Compound  Space group  Theory  Result
Pd4Ag3Bi  I4/mmm  DFT (r2SCAN)  avg. Bader charge (Pd) -0.21 e; avg. Bader charge (Ag) 0.08 e; avg. Bader charge (Bi) 0.58 e
La2Fe2Si2N  C2/m  DFT (r2SCAN)  avg. Bader charge (La) 1.54 e; avg. Bader charge (Fe) 0.12 e; avg. Bader charge (Si) -0.89 e; avg. Bader charge (N) -1.54 e